Computed values

tetragonal magnesium hafnium antimonide (MgHfSb) (P4/nmm, No. 129) by PET-MAD-S 1.6 (machine-learned potential) (remark: without LO-TO splitting) -> highest zone-center phonon 262 cm⁻¹
SrRhCoSi2 (I-4m2) by PBEsol (remark: without LO-TO splitting) -> highest zone-center phonon 401 cm⁻¹
rhombohedral cesium tin mercury bromide (Cs₂SnHgBr₆) (R3̄, No. 148) by SevenNet-0 (machine-learned potential) (remark: without LO-TO splitting) -> highest zone-center phonon 113 cm⁻¹
trigonal platinum silver telluride (Pt₂AgTe₃) (P3̄m1, No. 164) by MACE-MPA-0 (machine-learned potential) (remark: without LO-TO splitting) -> highest zone-center phonon 181 cm⁻¹
tetragonal strontium magnesium indium germanide (SrMg₂InGe) (I4mm, No. 107) by PET-OMat-S (machine-learned potential) (remark: without LO-TO splitting) -> highest zone-center phonon 239 cm⁻¹
tetragonal MnCu₂SiS₄ (I4̄2m, No. 121) by PET-OMat-S (machine-learned potential) (remark: without LO-TO splitting) -> highest zone-center phonon 476 cm⁻¹
orthorhombic manganese cobalt aluminum boride (MnCoAlB₂) (Amm2, No. 38) by r2SCAN (remark: without LO-TO splitting) -> highest zone-center phonon 899 cm⁻¹
tetragonal intermetallic MnCoGa (I4mm, No. 107) by PBEsol (remark: without LO-TO splitting) -> highest zone-center phonon 275 cm⁻¹